r2SCAN meta-GGA predicts that a neutral Mn vacancy in TiMnO4 (space group Cccm) (36-atom cell) has a total magnetic moment per cell of 11 Bohr magnetons and a highest spin moment of any atom of 2.564 Bohr magnetons.
r²SCAN+D3(BJ)-ATM gives a Ba dopant on a Cs site in KCsCl2F2 (space group I4mm) (1 in 5) a total magnetic moment per cell of 1 Bohr magnetons and a highest spin moment of any atom of 0.456 Bohr magnetons.
PBEsol+D3(BJ) gives a Sn dopant on a Sb site in K4Cu2SbBi (space group Amm2) (1 in 4) (remark: doubtful) a total magnetic moment per cell of 0.500 Bohr magnetons and a highest spin moment of any atom of 0.193 Bohr magnetons.
DFT (PBEsol) gives a Pt dopant on an Au site in AuK5O2Te (space group P4/mmm) (1 in 4) a total magnetic moment per cell of 1 Bohr magnetons and a highest spin moment of any atom of 0.421 Bohr magnetons.